Calculated properties

compound	space group	system	method	remark	result
SrZr4Se8	R-3m	-	r2SCAN+rVV10	-	net magnetic moment μ 0.00 μB/atom
Pb5Te4Se	R-3m	-	vdW-DF-cx	-	computed bandgap energy 0.61 eV
Pb3Te4	C2/m	no spin	r2SCAN+rVV10	-	cell volume per atom 35.9 Å^3/atom
Sb4(TeO4)(PO4)3	Cm	-	vdW-DF-cx	the magnetic order is undecided	maximum local magnetic moment 0.28 μB; volume magnetization μ0M 0.03 T; lowest energy among non-FM spin configurations, referenced to FM 0.0 meV per magnetic atom